Calculated properties

Ag2CdSnTe4 (I-4), (103) surface by DFT-r2SCAN => surface energy 0.33 J m⁻²
In3MgSc5(11-22) slab (P63/mcm) by DFT-r2SCAN => surface energy 1.27 J m⁻²
niobium tetraiodide (NbI4) (Cmc21), (1 0 3) slab by r2SCAN+rVV10 (remark: perhaps lowered by a distortion) => surface energy 0.28 J m⁻²
ZnCu2GeTe2S2(0 1 0) slab (P1) by DFT-r2SCAN => surface energy 0.40 J m⁻²
Ir4YCa2Ge4(3 1 0) slab (I-42m) by DFT-r2SCAN (remark: perhaps lowered by a distortion) => surface energy 1.38 J m⁻²
InPd3Mg2(01-12) slab (R-3m) by DFT-r2SCAN => surface energy 1.07 J m⁻²
sodalite-type Al6Cd4O12Te(1 0 0) slab by DFT-r2SCAN (remark: perhaps lowered by a distortion) => surface energy 1.63 J m⁻²
AlNi4La2Si3(1 1 3) slab (P-4m2), ISPIN = 1 by DFT-r2SCAN => surface energy 1.47 J m⁻²
FeSrTeO6(1 1 -1) slab (C2) by DFT-r2SCAN => surface energy 0.85 J m⁻²
Ti2GeSi (P21/m), (011) surface by DFT-r2SCAN => surface energy 1.60 J m⁻²
GaKTe2(1 0 2) slab (I-42d) by r2SCAN+rVV10 => surface energy 0.36 J m⁻²
V2NbB4(0 0 1) slab (Immm) by DFT-r2SCAN => surface energy 3.64 J m⁻²
Zr3Y4O12(2 0 -1) slab (P1) by DFT-r2SCAN => surface energy 1.12 J m⁻²
ScFeLi2Si4O12(1 1 -1) slab (C2) by r2SCAN+U => surface energy 1.20 J m⁻²
Ti10Ge3As3 (P-62m), (0001) surface by DFT-r2SCAN => surface energy 1.63 J m⁻²
K2SO3 (P-3m1), (01-11) surface by r2SCAN+rVV10 => surface energy 0.43 J m⁻²
Cd5Au4Cs2(1 3 0) slab (Fmmm) by DFT-r2SCAN => surface energy 0.40 J m⁻²
ZnCa2Ge3(40-41) slab (P6/mmm) by DFT-r2SCAN => surface energy 0.71 J m⁻²
yttrium pyrogermanate (Y2Ge2O7) (P21/c), (1 0 1) slab by DFT-r2SCAN => surface energy 1.13 J m⁻²
PaCs2F7(1 0 -1) slab (C2/c) by DFT-r2SCAN => surface energy 0.18 J m⁻²
Sc5S7(3 1 -1) slab (C2/m) by DFT-r2SCAN => surface energy 0.64 J m⁻²
TbLi3Te3(11-26) slab (R-3) by DFT-r2SCAN => surface energy 0.35 J m⁻²
CrHfB4(0 1 0) slab (Cmmm) by DFT-r2SCAN => surface energy 2.73 J m⁻²
NiTiO3 (R3c), (01-15) surface by r2SCAN+U (remark: may be polar) => surface energy 1.73 J m⁻²
ZrZn (Pm-3m), (100) surface by r2SCAN+rVV10 => surface energy 2.21 J m⁻²
CrCa3S5(10-10) slab (P63/mcm) by DFT-r2SCAN => surface energy 0.57 J m⁻²
W2Ho2C3(2 0 -1) slab (C2/m) by DFT-r2SCAN => surface energy 2.26 J m⁻²
Zn5Te4S (Imm2), (152) surface by r2SCAN+rVV10 => surface energy 0.45 J m⁻²
Ag4Pd5(3 0 1) slab (I4/mmm) by DFT-r2SCAN => surface energy 1.26 J m⁻²
TiZrC(3 1 -1) slab (C2/m) by DFT-r2SCAN => surface energy 1.88 J m⁻²
Sn2MgAs2(0 2 1) slab (Cmc21) by r2SCAN+rVV10 (remark: may be polar) => surface energy 0.56 J m⁻²
BiSrBaSbO6(11-20) slab (R3) by DFT-r2SCAN => surface energy 0.71 J m⁻²